First-principles data

Formula & Symmetry & System & Method & Result \\
\hline
(001)-oriented monoclinic ordered SrHf$_{0.5}$Zr$_{0.5}$O$_3$ surface & P2$_1$/c & slab thickness = 11.7 Å & PBE & CBM depth below vacuum 2.08 eV \\
(010)-oriented orthorhombic In$_2$GaAsSb$_2$ surface & Imm2 & slab thickness = 19.9 Å & r²SCAN & avg. NN distance r$_{NN}$ 2.629 angstrom; slab thickness d between the centres of the outermost atoms 18.13 angstrom; closest atom–atom distance 2.563 angstrom \\
In4B2P3As3 & Cm & - & PET-MAD-S 1.6 (machine-learned potential) & shear modulus (VRH average) 41.30 GPa; Young's modulus (Voigt–Reuss–Hill average) 105.1 GPa; frequency of the highest optical mode at Γ in the computed cell 665.5 1/cm; Poisson's ratio (Voigt–Reuss–Hill average) 0.273; Vickers hardness H$_V$ from an empirical formula 6.236 GPa; longitudinal sound velocity v$_l$ (polycrystalline) 5.051 km/s \\
Pb5SnS3Se3 & P1 & Cl substituting for S (next to 5 Pb and 1 Sn), 1 in 6 & MACE-MPA-0 (machine-learned potential) & substitution energy -0.58 eV \\
(11$\bar{2}$0)-oriented trigonal GaBP$_2$ surface & P3m1 & slab thickness = 7.0 Å & LDA & E$_{vac}$ − E$_{VBM}$ 5.36 eV \\
(010)-oriented monoclinic ordered MgS$_{0.5}$Te$_{0.5}$ surface & Cm & slab thickness = 10.8 Å & PBE & surface energy per unit area 0.32 J m-2 \\
InGaSb2 & Cm & - & TPSS & average DOS within approximately ±0.4 eV of the Fermi level 0.053 states/eV per atom \\
monoclinic ordered In$_{0.5}$Al$_{0.5}$P$_{0.75}$As$_{0.25}$ & Cm & - & PBE & mean interatomic distance between indium and its 4 nearest neighbouring atoms 2.566 angstrom \\